Sn3Sr (space group R-3m, rhombohedral) (r2SCAN structure) was studied in PBEsol + Boltzmann transport with a constant mean free path (remark: not checked against measurements), where its orbital MR (B ⊥ I, Bλ = 100 T nm, three-axis average) equals 5.5 %, its orbital MR (B ⊥ I, Bλ = 1000 T nm, three-axis average) equals 86 %, its longitudinal orbital MR (three-axis average, field × mean free path = 100 T nm) equals 2.8 % and its longitudinal orbital MR (three-axis average, field × mean free path = 1000 T nm) equals 35 %.
rhodium monoarsenide (space group Pnma, orthorhombic) (r2SCAN structure, axes b < a < c) was studied in PBEsol + Boltzmann transport with a constant mean free path (remark: not checked against measurements), where its orbital MR (B ⊥ I, Bλ = 100 T nm, three-axis average) equals 1.7 %, its orbital MR (B ⊥ I, Bλ = 1000 T nm, three-axis average) equals 51 %, its longitudinal orbital MR (three-axis average, field × mean free path = 100 T nm) equals 0.89 % and its longitudinal orbital MR (three-axis average, field × mean free path = 1000 T nm) equals 20 %.
Within HSE06 + Boltzmann transport with a constant mean free path, GaZr2 (space group I4/mcm, tetragonal) (r2SCAN structure) (remark: not checked against measurements) is found to have an orbital MR (B ⊥ I, Bλ = 100 T nm, three-axis average) of 3.1 %, an orbital MR (B ⊥ I, Bλ = 1000 T nm, three-axis average) of 55 %, a longitudinal orbital MR (three-axis average, field × mean free path = 100 T nm) of 1.3 % and a longitudinal orbital MR (three-axis average, field × mean free path = 1000 T nm) of 22 %.
Within r2SCAN + SOC + Boltzmann transport with a constant mean free path, Nb2CAs MAX phase (r2SCAN structure) (remark: not checked against measurements) is found to have an orbital MR (B ⊥ I, Bλ = 100 T nm, three-axis average) of 1.3 %, an orbital MR (B ⊥ I, Bλ = 1000 T nm, three-axis average) of 37 %, a longitudinal orbital MR (three-axis average, field × mean free path = 100 T nm) of 0.42 % and a longitudinal orbital MR (three-axis average, field × mean free path = 1000 T nm) of 12 %.
Within HSE06 + Boltzmann transport with a constant mean free path, Pt5P2 (space group C2/c) (r2SCAN structure, axes b < c < a) (remark: not checked against measurements) is found to have an orbital MR (B ⊥ I, Bλ = 100 T nm, three-axis average) of 4.7 %, an orbital MR (B ⊥ I, Bλ = 1000 T nm, three-axis average) of 98 %, a longitudinal orbital MR (three-axis average, field × mean free path = 100 T nm) of 1.8 % and a longitudinal orbital MR (three-axis average, field × mean free path = 1000 T nm) of 33 %.
Within PBEsol + Boltzmann transport with a constant mean free path, Ni12Y2P7 (space group P-6, hexagonal) (r2SCAN structure) (remark: not checked against measurements) is found to have an orbital MR (B ⊥ I, Bλ = 100 T nm, three-axis average) of 2.4 %, an orbital MR (B ⊥ I, Bλ = 1000 T nm, three-axis average) of 82 %, a longitudinal orbital MR (three-axis average, field × mean free path = 100 T nm) of 1.1 % and a longitudinal orbital MR (three-axis average, field × mean free path = 1000 T nm) of 22 %.
Ga3PdSr (space group Cmcm, orthorhombic) (r2SCAN structure, axes c < a < b) was studied in HSE06 + Boltzmann transport with a constant mean free path (remark: not checked against measurements), where its orbital MR (B ⊥ I, Bλ = 100 T nm, three-axis average) equals 2.7 %, its orbital MR (B ⊥ I, Bλ = 1000 T nm, three-axis average) equals 50 %, its longitudinal orbital MR (three-axis average, field × mean free path = 100 T nm) equals 1.4 % and its longitudinal orbital MR (three-axis average, field × mean free path = 1000 T nm) equals 22 %.
Ni3MgB2 (space group P6422, hexagonal) (r2SCAN structure) was studied in LAK + Boltzmann transport with a constant mean free path (remark: not checked against measurements), where its orbital MR (B ⊥ I, Bλ = 100 T nm, three-axis average) equals 1.9 %, its orbital MR (B ⊥ I, Bλ = 1000 T nm, three-axis average) equals 62 %, its longitudinal orbital MR (three-axis average, field × mean free path = 100 T nm) equals 0.75 % and its longitudinal orbital MR (three-axis average, field × mean free path = 1000 T nm) equals 20 %.